| Crystal | Space group | System | Theory | Remark | Result | observed |
|---|---|---|---|---|---|---|
| MoVPt$_2$Se$_8$ | P2, #3 | 2D sheet, 2L | HSE06 | - | largest spin moment on one atom 1.077 μB | - |
| SnGe3Si | R3m | - | r2SCAN+rVV10 | - | density of states within about 0.4 eV of the Fermi level 0.046 states/eV per atom | - |
| Mn2AgAl3 | P4/mmm | (101) surface, 10.7 Å film | r2SCAN | - | net moment 1.09 μB per atom | - |
| Li$_4$HF$_3$ | Pm$\bar{3}$m, #221 | neutral H-site vacancy (VH), periodic cell with 32 atoms | PBEsol+D3(BJ) | - | net spin moment of the cell 1 μB; largest spin moment on one atom 0.116 μB | - |
| ZrFe$_2$OsB$_2$ | Cmmm, #65 | - | WC | - | density of states within about 0.4 eV of the Fermi level 0.748 states/eV per atom; spin polarisation near the Fermi level -31.96 %; largest spin moment on one atom 1.124 μB | - |
| CaMg$_2$Rh | Pnma, #62 | - | HSE06 | doubtful: it includes the strain energy of another functional's geometry | energy of formation -0.45 eV per atom | - |
| Sc2Al4As5Se | C2 | - | PBEsol | - | energy of formation -0.63 eV per atom | - |
| RhSn2 | - | (101) film, about 11 Å thick, with Ge for the outermost Sn | MS-PBEl | - | density of states within about 0.2 eV of the Fermi level 0.535 states/eV per atom | - |
| Mg3PtPd | - | (001) film, about 9 Å thick ({110} on the underlying tetragonal axes), with Ag for the outermost Mg | PBEsol | - | density of states within about 0.2 eV of the Fermi level 0.330 states/eV per atom | - |
| BaCaZnAs$_2$(110) slab | Cmc2$_1$, #36 | 16.7 Å thick film | PBEsol | - | mean distance to the nearest neighbour 2.722 Å; distance between the film's outermost nuclei 16.06 Å; shortest distance between two atoms 2.441 Å | - |
| CaPdCuZn | R3m | (11-20) surface, 6.4 Å film | r2SCAN | - | work function 3.91 eV | - |
| La$_2$MoO$_6$ | I4$_1$/acd, #142 | Ge substitutional on Mo (GeMo), substitution level 1/4 | PBEsol+U | - | net spin moment of the cell 2 μB; largest spin moment on one atom 0.356 μB | - |
| Ba$_4$CaAg(110) slab | P4/mmm, #123 | 8.7 Å thick film | HSE06 | - | computed band gap 0.00 eV | - |
| Cd8S3Se5 | P3m1 | Br substituting for Se (site 2 of 5), 1 in 15 | HSE06 | doubtful: differences from other cells or methods may come from unequal k-meshes, smearings or other settings | computed widest gap near the Fermi level 1.198 eV | - |
| ScCu$_4$In | F$\bar{4}$3m, #216 | Ni substitutional on Cu (NiCu), substitution level 1/16 | r2SCAN | - | substitution energy 0.03 eV | - |
| Cd3ZnS3Se | Amm2 | Hg substituting for Cd (next to 2 S and 2 Se), 1 in 12 | LDA | doubtful: it includes the strain energy of another functional's geometry | substitution energy 0.67 eV | - |
| Ga$_2$Al$_3$P$_5$ | I$\bar{4}$m2, #119 | S substitutional on P (SP) (site 1 of 3), substitution level 1/25 | SevenNet-0 (machine-learned potential) | - | substitution energy -0.40 eV | - |
| Sc$_2$FeCo$_3$ | P6$_3$/mmc, #194 | - | PET-OMat-S (machine-learned potential) | - | bulk modulus 106 GPa | - |
| PdAs$_2$O$_6$(11$\bar{2}$0) slab | P$\bar{3}$1m, #162 | 9.8 Å thick film | PBEsol | doubtful: the cells may differ in a second way, such as a distortion that only some of them made, so their differences needn't come from the stated change | computed smallest direct gap 0.217 eV | - |
| cinnabar HgTe | - | Ge substitutional on Te (GeTe), 16.7% Ge-doped | HSE06 | - | computed widest gap near the Fermi level 0.477 eV; computed gap between filled and empty levels 0.477 eV | undoped HgTe (phase not stated): band gap 0.0 eV (zero-gap material) |
| Li$_2$CdSiS$_4$ | I$\bar{4}$, #82 | vanadium substitutional on Si, substitution level 1/4 | HISS | - | computed gap between filled and empty levels 2.717 eV; net spin moment of the cell 1 μB; largest spin moment on one atom 1.004 μB | - |
| Zn$_3$Mo$_2$O$_9$ | P2$_1$/m, #11 | H substitutional on O (HO) (site 7 of 7), substitution level 1/18 | N12 | - | computed gap between filled and empty levels 0.774 eV | - |
| Sr$_2$AuGa$_4$Ge$_3$ | P$\bar{4}$m2, #115 | Cd substitutional on Au (CdAu), substitution level 1/4 | r2SCAN | - | lattice constant a 4.646 Å; lattice constant c 10.13 Å; mean distance from the doped site to its 4 nearest neighbours 2.732 Å; change in volume per atom 0.648 % | - |
| InGaS$_2$Se | Cm, #8 | - | r2SCAN | - | lattice constant a 13.09 Å; lattice constant b 3.826 Å; lattice constant c 5.561 Å | - |